* RbKH2S2O6 in P1, +1.5% uniaxial strain along [001]: HSE06 calculated band gap 6.43 eV
* ordered LaP₀.₈Sb₀.₂ in R-3m, No. 166: vdW-DF2 calculated band gap 0.00 eV
* Sc4PbTe3 in Pm-3m: LDA calculated band gap 0.00 eV
* BiAs₂Te₃ in P-3m1, No. 164: LDA calculated band gap 0.00 eV
* Be₂BO₃H in R-3c, No. 167: HSE06 calculated band gap 7.73 eV
* Rb₄MoS₄ in P-43m, No. 215, +1.2% shear strain between [110] and [001]: HSE06@PBE calculated band gap 1.44 eV
* MoIr3Al2 in P4/mmm: HSEsol calculated band gap 0.00 eV
* TiNbRh₆In₄ in Fmmm, No. 69: HSE06 calculated band gap 0.00 eV
* C₁₈H₁₂N₄ in P-1, No. 2, at 0.5 GPa: DD-r2SCANH calculated band gap 2.89 eV
* NbSn3Se8 in P3m1: MS1 calculated band gap 0.00 eV
* Zn4Se3S in P-43m: HSE06 calculated band gap 2.66 eV
* weberite-type La₃NbO₇ in Pnma, No. 62: HSE06 calculated band gap 4.41 eV; vs observed: La3NbO7 (phase not stated): band gap = 3.9 eV (powder)
* RbTlAg₂Te₂ in P-3m1, No. 164, on the lattice of RbKAg2Te2: PBEsol calculated band gap 0.25 eV
* SrTlO₆I in P312, No. 149, -1% uniaxial strain along [1-100]: HSE06 calculated band gap 3.39 eV
* Ba₄Li₈SnBiAs₆ in I-42m, No. 121: PBEsol calculated band gap 0.00 eV
* Ga₂B₅As₂Sb₅ in R3m, No. 160: HSE06 calculated band gap 0.00 eV